{"compound": "Sr4PbCeO8", "space_group": "P2/m", "method": "r²SCAN + SOC", "hole-band spin splitting [meV]": 0.00, "coefficient α of the SOC-induced valence-band spin splitting [eV Å]": 0.00, "conduction-band spin splitting [meV]": 0.00, "SOC-induced spin-splitting parameter α (conduction band) [eV Å]": 0.00}